| crystal | space group | system | method | remark | result |
|---|---|---|---|---|---|
| BiScS₃ | No. 11 | - | r²SCAN | - | density 4.46 g/cm³; energy above competing phases 35 meV/atom; cohesive energy 4.29 eV/atom |
| SrCu₂O₄ | No. 88 | - | r²SCANh | - | static dielectric constant 10 |
| VCr2C2 | Cmcm | - | r²SCAN | - | formation energy -0.2 eV/atom |
| Rb6Ba2Pd | P-3m1 | - | r²SCAN+rVV10 | - | plasma frequency along a 3.45 eV; plasma frequency along b 3.45 eV; plasma frequency along c 2.64 eV; highest plasma frequency of any direction 3.45 eV |
| Cs₄BaSr₃Sb₃AsO₁₂ | No. 143 | - | Boltzmann equation in r²SCAN | - | share of the lattice thermal conductivity that is tunnelling between modes at 300 K by the Boltzmann equation in r2SCAN 18.37 %; ratio of the best direction's lattice thermal conductivity to the worst's at 300 K by the Boltzmann equation in r2SCAN 2.70; lattice thermal conductivity in its worst direction at 300 K by the Boltzmann equation in r2SCAN 0.52 W/(m K); mean width of the phonons, as a share of their frequency, at 300 K by the Boltzmann equation in r2SCAN 3.86 %; mean lattice thermal conductivity in r2SCAN at 300 K 1.11 W/(m K) |
| VIrGe | No. 216 | - | r²SCAN | - | net magnetic moment 0.0 μB/atom |
| PtTe | No. 166 | spin-orbit: if heavy | the Boltzmann equation for a metal (on r²SCAN's electron-phonon coupling, with PBEsol's spin-orbit correction) | - | phonon-limited resistivity at 300 K in r2SCAN, with any correction for spin-orbit coupling 15.63 μΩ cm; phonon-limited resistivity at 300 K along the best direction in r2SCAN, with any correction for spin-orbit coupling 12.57 μΩ cm; ratio of the highest to the lowest resistivity by direction in r2SCAN, with any correction for spin-orbit coupling 2.42; mean free path of electrons at 300 K in r2SCAN, with any correction for spin-orbit coupling 8.7 nm; Drude lifetime of the electrons at 300 K 10.6 fs; resistivity at 300 K of a square wire 8 nm wide in r2SCAN, with any correction for spin-orbit coupling 25.0 μΩ cm |
| ZrSn2O6 | Pmn21 | - | r²SCAN | - | density 6.34 g/cm³; energy above competing phases 23 meV/atom; cohesive energy 5.72 eV/atom |
| LiAg₂SbSeS₃ | No. 7 | - | at 0 K, r²SCAN | - | largest clamped Pockels coefficient r 6.57 pm/V; clamped n³r over the permittivity along the field in the best direction 12.12 pm/V; largest clamped n³r 110.1 pm/V |
| Mg2HgAs2 | I41/acd | (101) surface | r²SCAN | - | surface energy 0.6 J/m2 |
| MnTi₂O₅ | No. 63 | - | r²SCAN+U | without LO-TO splitting | highest zone-center phonon frequency 758 cm-1 |
| Mg₃GeTe₄ | No. 166 | - | r²SCAN+rVV10 | - | formation energy -0.7 eV/atom |